Q: What does SevenNet-0 (machine-learned potential) give for CuAgSr₂As₂ in P-6m2?
A: The bulk modulus is 52 GPa.